With MACE-MPA-0+D3(BJ) (machine-learned potential), we obtain for RbKH2S2O6 (space group No. 2) (2/2 superlattice) a volume of 14.8 Å³/atom.

With r2SCAN, we obtain for BaSrO2 (space group P-6m2) (3 + 3 superlattice) a volume of 18.7 Å³/atom.

Calculations on Cu4Ge2Se3S3 (space group Pmm2) (2 + 2 superlattice) with PBEsol yield a volume of 19.5 Å³/atom.

With r2SCAN, we obtain for TiNbPd4Al2 (space group No. 164) (2/2 superlattice) a volume of 16.0 Å³/atom.

With PET-OMAD-S (machine-learned potential), we obtain for Ti4CdAu (space group No. 123) (1/1 superlattice) a volume of 17.0 Å³/atom.

With PBEsol, we obtain for Sc2B (space group No. 227) a volume of 20.2 Å³/atom.

With OFR2, we obtain for Sr2Ag2AsBi (space group No. 156) a volume of 26.8 Å³/atom.

With PET-OMat-S (machine-learned potential), we obtain for Fe2RbSe2 (space group No. 139) a volume of 22.3 Å³/atom.